First-principles data

Compound  Space group  System  Method  Remark  Result
FeP3O9  Cc  -  r²SCAN+U and HSE06  -  static dielectric constant 7.0
Sr$_2$LaCoMnO$_7$  #8  -  r²SCAN+U  -  vibrational free energy (50 K) 53 meV/atom; vibrational free energy (100 K) 51 meV/atom; vibrational free energy (200 K) 40 meV/atom; vibrational free energy (298 K) 21 meV/atom; vibrational free energy (600 K) -78 meV/atom; vibrational free energy (1000 K) -265 meV/atom
YMg$_2$Ni$_9$  #166  -  DFT-r2SCAN  -  rms displacement along one axis at 298 K (Y) 0.078 Å; rms displacement along one axis at 298 K (Mg) 0.086 Å; rms displacement along one axis at 298 K (Ni) 0.074 Å
Mn$_4$P$_6$ON$_{12}$  #217  evaluated at temperature T = 300 K  DFT-r2SCAN  -  frequency below which heat is carried (50%) 66 cm-1; frequency below which heat is carried (90%) 132 cm-1
Hf$_3$Si$_2$  #127  -  DFT-r2SCAN  without LO-TO splitting  highest zone-center phonon frequency 418 cm-1
Zr2Ag  I4/mmm  -  DFT-r2SCAN  -  vibrational free energy (50 K) 23 meV/atom; vibrational free energy (100 K) 18 meV/atom; vibrational free energy (200 K) -6 meV/atom; vibrational free energy (298 K) -42 meV/atom; vibrational free energy (600 K) -195 meV/atom; vibrational free energy (1000 K) -457 meV/atom
Sr$_3$SeS$_2$  #164  evaluated at temperature T = 300 K  r²SCAN+rVV10  -  median free path (heat carriers) 33 nm; median speed (heat carriers) 2.3 km/s; median lifetime (heat carriers) 13 ps
BaTeS2  Imm2  holes  HSE06 with spin–orbit coupling  -  highest power factor over relaxation time (300 K) 3.7 ×10¹⁰ W/(m K² s); highest power factor over relaxation time (600 K) 11 ×10¹⁰ W/(m K² s); highest power factor over relaxation time (900 K) 21 ×10¹⁰ W/(m K² s)